DFT results

| formula | method | charge on the molybdenum centre in the product by Hirshfeld partitioning [e] | charge on the silicon centre in the product by Hirshfeld partitioning [e] |
|---|---|---|---|
| gas-phase addition MoO2Br2 + SiCl(CH3)3 → MoO(Si(CH3)3(O))Br2Cl | ωB97X-D3(BJ) | 0.83 | 0.44 |